compound, system, theory, remark, energy change on adsorption of the intact molecule (negative if bound) [eV]
W(110) (clean surface), "methoxo(methyl)bis(methylcyclopentadienyl)hafnium adsorbed on a full inhibitor layer of (dimethylamino)trimethylsilane (bound by SiMe3(NMe2) → SiC5H14N* + ½ H2; 2.0 per nm²), less one molecule per cell,, 1.48 nm² cell", rev-vdW-DF2//r²SCAN+rVV10, not checked against measurements, -1.62
Ru(0001) (clean surface), "dicarbonyl(cyclopentadienyl)(ethyl)ruthenium adsorbed on a full inhibitor layer of aniline (bound by aniline → C6H6N* + ½ H2; 1.9 per nm²), 1.57 nm² cell", optB88-vdW//r²SCAN+rVV10, not checked against measurements, -1.44